Simulation summary

[r2SCAN+U] BaSrVO4 (Cmcm): average volume per atom = 14.3 A^3/atom
[r2SCAN0] beryllium carbonate (BeCO₃) (Ama2): average volume per atom = 10.2 A^3/atom
[r²SCAN] Ni₂Sc₂Ge (P4/mbm): average volume per atom = 15.6 A^3/atom
[r²SCAN] RhSbO₄ (Pnc2): average volume per atom = 11.0 A^3/atom
[r²SCAN] CsZr2AsTe2 (P63/mmc), no spin: average volume per atom = 29.2 A^3/atom
[r2SCAN+rVV10] GaAgGeSe₄ (I-4): average volume per atom = 25.4 A^3/atom
[r2SCAN+U] WVSr₂O₆ (I4/m): average volume per atom = 12.3 A^3/atom
[GGA-PBE] Li₆Sb (Immm): average volume per atom = 19.3 A^3/atom